MGGAC gives SeS (space group P1, triclinic) (at 6 GPa) an average electron effective mass of 0.84 m0.
HSE06+BSE gives WMoO6 (space group R3m, rhombohedral) an Eb (lowest direct exciton) of 0.596 eV and a n_BSE(589 nm) of 2.417.
LAK predicts that pyrite PtN2 (+0.5% uniaxial strain along [001]) (remark: doubtful) has a harmonic mean of the directional hole effective masses of 0.273 m0.
PET-MAD-S 1.6 (machine-learned potential) predicts that KIF6 (space group R-3m, rhombohedral) has a formation energy of -2.0 eV per atom.
HSE06 gives CoNi3GeSi3 (space group R3, rhombohedral) (-1.5% biaxial strain in the (0001) plane) a mean atomic volume of 11 Å^3/atom.
PBEsol predicts that GeSi5 (space group P-3m1, trigonal) (-2% uniaxial strain along [0001]) (remark: doubtful: the gap is so narrow that the bands may be inverted) has a harmonic mean of the directional hole effective masses of 0.204 m0.
HSEsol+SOC gives NbIr2Co (space group Ama2) (on the lattice of WIr2Co) a theoretical band gap of 0.0 eV.
DD-RSH-CAM predicts that HgI (space group I4/mmm, tetragonal) has a theoretical minimum direct band gap of 2.830 eV.
LDA (VWN) predicts that Sr2SI2 (space group R-3m) has a harmonic mean of the directional hole effective masses of 0.684 m0.
HSE06 gives WTe3 (space group Cmcm) a theoretical band gap of 0.0 eV.
PBEsol predicts that AuAg2InSn4 (space group P-3m1) has a frequency of the lowest Γ-point optical mode (negative values denote imaginary frequencies) of 36.68 1/cm.
HSE06+D3 predicts that CS2 (space group Cmce, orthorhombic) (at 2 GPa) has a theoretical band gap of 3.6 eV.
PET-OMat-S (machine-learned potential) gives TiPSe (space group Immm, orthorhombic) a bulk modulus K of 101 GPa.
PET-MAD-S 1.6 (machine-learned potential) gives SrAgSb (space group P-6m2, hexagonal) a bulk modulus K of 43 GPa.
HSE06 predicts that CaVCrB6 (space group Imm2) (-0.8% biaxial strain in the (001) plane) has a theoretical band gap of 0.0 eV.
HSE06 predicts that Cu3IrAl8 (space group Pm-3m, cubic) has a mean density of states in a window of roughly ±0.4 eV centred on EF of 0.351 states/eV per atom, a GH of 52.21 GPa, a Young's modulus (Voigt–Reuss–Hill average) of 134.3 GPa, an elastic tensor component C11 of 155.3 GPa, an elastic tensor component C12 of 79.62 GPa and an elastic tensor component C44 of 64.80 GPa.